| compound | theory | remark | 0 K bond dissociation energy [eV] |
|---|---|---|---|
| gas-phase dissociation RhCp(C2H4)(CO) → Rh(C2H4)(CO) + Cp | B2GP-PLYP-D3(BJ)//ωB97X-D3(BJ) | not checked against measurements | 3.97 |